Rh(CH3C(O)CHC(CH2)O)(C2H4)2 adsorbed on the Rh(211) surface / rev-vdW-DF2 / nearest-neighbour distance from adsorbate Rh to surface Rh: 2.60 Å / shortest C–Rh bond length between adsorbate and surface: 2.10 Å / shortest H–Rh bond length between adsorbate and surface: 1.89 Å / shortest O–Rh bond length between adsorbate and surface: 2.01 Å / longest intra-adsorbate Rh-C bond length: 2.13 Å / d_max(C-C) within the adsorbate: 1.51 Å
RhF2(ads) on RhAl(110) with Al/Rh termination / rev-vdW-DF2 / nearest-neighbour distance from adsorbate Rh to surface Rh: 2.63 Å / shortest Rh–Al bond length between adsorbate and surface: 2.82 Å / shortest F–Al bond length between adsorbate and surface: 1.81 Å / internal Rh-F bond length of the adsorbate: 2.04 Å